With r2SCAN, we obtain for interstitial C at the Σ5 (210)[001] symmetric tilt grain boundary in CsCl-type RuAl (0.84 solute atoms per nm²) (remark: not checked against measurements) a segregation energy from the same sort of site in bulk RuAl (negative if bound) (most stable site) of -0.61 eV.